Task: estimate the HSE06 hybrid DFT result for Ba2TiRuO6 [Amm2].
Answer: computed energy gap 0.00 eV

Q: What does DFT-LDA give for zinc-blende ZnS [F-43m] (-0.5% biaxial strain in the (111) plane)?
A: The computed energy gap is 2.42 eV.
Experiment gives unstrained ZnS (sphalerite, F-43m) a band gap of 3.54 eV (298 K).

Q: What does r2SCAN meta-GGA give for Sn2Ge2SSe3 [Pm] (-2% biaxial strain in the (001) plane)?
A: The computed energy gap is 0.38 eV.

Q: What does GGA-PBEsol give for TaNb3As2P2 [Pmm2] (-2.4% biaxial strain in the (001) plane)?
A: The computed energy gap is 0.00 eV.

Q: What does GFN1-xTB (tight binding) give for Y3Si6N11 [P4bm, no. 100] (-1.5% biaxial strain in the (001) plane)?
A: The computed energy gap is 0.52 eV.

Q: What does r2SCAN meta-GGA give for TaCoAl [Cmmm] (at 4.5 GPa)?
A: The computed energy gap is 0.00 eV.

Q: What does TPSS give for TiPbS3 [R3m, no. 160] (+3% uniaxial strain along [11-20])?
A: The computed energy gap is 0.00 eV.

Task: estimate the HSE06 hybrid DFT result for SnTiPb2O6 [R3m, no. 160].
Answer: computed energy gap 4.06 eV

Task: estimate the HSE06@PBE result for HgZnSSe [R3m, no. 160] (+1% biaxial strain in the (0001) plane).
Answer: computed energy gap 1.19 eV

Task: estimate the HSE06 hybrid DFT result for RbYCdN2 [P-4m2].
Answer: computed energy gap 1.01 eV

Task: estimate the PW91 result for Mo3NbSe8 [Pmm2, no. 25] (+1.5% uniaxial strain along [001]).
Answer: computed energy gap 0.00 eV

Task: estimate the PBEsol0 result for Cd2SeTe [P3m1, no. 156].
Answer: computed energy gap 1.66 eV